Computed values

Within r2SCAN meta-GGA, Ba5In2Al3Sn [P-6m2, #187] is found to have a ħω_p (intraband, unscreened) of 2.22 eV, a smallest principal value of unscreened ħω_p of 1.98 eV, a first (lowest) plasmon energy of 9.91 eV, a total solar absorptance of an opaque surface of 50 %, a daylight transmittance of a 10 nm film of 29 % and a spectral extent of optical hyperbolicity of 0.00 eV.
Within r2SCAN meta-GGA, Y2Co2In [Cmmm, #65] is found to have a log-log slope of magnetic moment versus volume of 0.92 and a bulk modulus of elasticity of 75.3 GPa.